Computed values

At the r²SCAN level, La4ThN4 (space group R-3m) shows an elongation of the equilibrium crystal habit of 1, an equilibrium crystal shape (ECS) flatness of 1.55, a dominant facet family's share of the equilibrium crystal shape (ECS) area of 36 %, a mean specific surface energy of the Wulff polyhedron of 0.75 J/m2, a formation energy of a 5 nm nanoparticle of -1.312 eV/atom and an equilibrium morphology sphericity of 0.86.
According to r²SCAN+rVV10, Ba6Fe8S15 (space group I4/m) has a highest magnetic moment on any atom of 3.29 μ_B, a saturation magnetization of 0.00 T and an energy by which FM order is favored over the best competing order of -123 meV per magnetic atom.
According to r²SCAN, of the electrons alone, at long wavelengths, ZrMo$_{2}$O$_{8}$ (zirconium molybdate) (space group #12) has a birefringence of 0.189 and a refractive index of 2.054.
At the r²SCAN level, orthorhombic zirconium(IV) nitride (element: Zr) shows a mean screening shift of the Zr 3d5/2 core level of 1.32 eV.
At the r²SCAN+U+rVV10 level, Cu$_{7}$FeV$_{8}$O$_{32}$ (space group #8) shows a rigidity modulus of 49 GPa and an elastic modulus (E) of 129 GPa.
At the r²SCAN level, CdZn$_{4}$Te$_{5}$(10$\bar{1}$1) surface (space group #156) (remark: may be polar) shows a γ$_{surf}$ of 0.3 J/m2.
According to r²SCAN, Pd$_{5}$GaP(112) surface (space group #123) has a γ$_{surf}$ of 1.4 J/m2.
At the r²SCAN, with faces that a learned potential relaxed and DFT didn't level, β-BaZn$_{2}$As$_{2}$ shows a 5 nm particle formation energy from slabs optimized with a machine learning potential rather than DFT of -0.689 eV/atom.